[HSE] GeO6SrTe [P312]: calculated lowest direct bandgap = 5.32 eV, calculated band-gap energy (incl. SOC) = 5.14 eV
[HSE] GaInO5Sn [P2/m]: calculated lowest direct bandgap = 3.32 eV, calculated band-gap energy (incl. SOC) = 3.32 eV
[HSE] inverse trirutile Cr2O6W [P42/mnm]: calculated lowest direct bandgap = 3.08 eV, calculated band-gap energy (incl. SOC) = 2.82 eV
[r²SCAN+U] Ba2O8Sn3 [C2/m]: calculated lowest direct bandgap = 3.37 eV
[HSE] γ-indium sesquiselenide [P61]: calculated lowest direct bandgap = 1.96 eV, calculated band-gap energy (incl. SOC) = 1.86 eV [experiment: band gap = 2.0 eV (γ, approximate), band gap = 1.81 eV (γ)]
[HSE] Cd2HgS2Se [Imm2]: calculated lowest direct bandgap = 1.21 eV, calculated band-gap energy (incl. SOC) = 1.17 eV
[HSE] La3BiSe6 [Cmc21]: calculated lowest direct bandgap = 2.04 eV, calculated band-gap energy (incl. SOC) = 1.70 eV
[HSE06+D3] Cd4OS3 [Pmn21]: calculated lowest direct bandgap = 1.84 eV, calculated band-gap energy (incl. SOC) = 1.83 eV, crystal density = 5.30 g cm⁻³, E_hull (compound itself excluded from the hull) = 36 meV atom⁻¹
[HSE] yttrium zirconate pyrochlore: calculated lowest direct bandgap = 4.47 eV, calculated band-gap energy (incl. SOC) = 4.42 eV
[HSE] silver sesquioxide [Fdd2]: calculated lowest direct bandgap = 2.12 eV, crystal density = 6.90 g cm⁻³, E_hull (compound itself excluded from the hull) = 318 meV atom⁻¹ [experiment: density = 7.084 g/cm³]
[HSE] In2SSe [P3m1]: calculated lowest direct bandgap = 2.02 eV
[HSE] CdGaAsS [R3m]: calculated lowest direct bandgap = 1.46 eV, calculated band-gap energy (incl. SOC) = 1.36 eV
[HSE] Bi2KLiS4 [Cmcm]: calculated lowest direct bandgap = 1.47 eV
[HSE] BeS5Zn4 [I-4m2]: calculated lowest direct bandgap = 3.80 eV
[HSE] CdK2Te2 [Ibam]: calculated lowest direct bandgap = 2.74 eV, calculated band-gap energy (incl. SOC) = 2.47 eV
[HSE] gallium monobromide [Cmcm]: calculated lowest direct bandgap = 2.03 eV, calculated band-gap energy (incl. SOC) = 1.90 eV